SiO<sub>2</sub> (amorphous), one Cl2 molecule
functional: transition-state theory on r2SCAN+rVV10
remark: not checked against measurements; a learned potential made the glass; may hold only below about 10^2 Pa; uncertain by an order of magnitude or more; a real film may be far more permeable
5-cell median of log₁₀ permeability at 25 °C in the dilute limit, with permeability in mol·m/(m²·s·Pa): -37.6